* ZrSnSeS2 (space group Pnma): r2SCAN+rVV10 formation energy -1.26 eV/atom